Calculated properties

## amorphous InGaZnO4 cooled from the melt at 3 K/ps, O atom (of a hydroxyl; neighbours Zn at 2.02 Å (which has 4 O), Ga at 2.16 Å (5 O), In at 2.32 Å (6 O); H at 0.991 Å; 0.99 Å from the defect) at interstitial H (charge +1; as a hydroxyl; nearest metals Zn at 2.4 Å, Zn at 2.5 Å, In at 2.6 Å, Ga at 2.9 Å and In at 3.0 Å)
DFT (r2SCAN) results
remark: such values missed their lab check; a learned potential made the glass; includes a lasting rearrangement of the glass
C_Q(¹⁷O): -4.50 MHz
quadrupolar asymmetry parameter η_Q: 0.73

## amorphous In-Zn oxide (In:Zn = 1:5), O atom (bonded to 3 In and 1 Zn; 3.91 Å from the defect) at interstitial H (charge -1; as a hydroxyl; nearest metals Zn at 2.3 Å, Zn at 2.3 Å, In at 2.5 Å, Zn at 2.6 Å and Zn at 2.6 Å)
HSE06 on r2SCAN geometries results
remark: such values missed their lab check; a learned potential made the glass; it may ionize in a larger cell; metals trap two of the electrons, and in HSE06 such forms are almost never as stable as charge +1; includes a lasting rearrangement of the glass
C_Q(¹⁷O): 3.59 MHz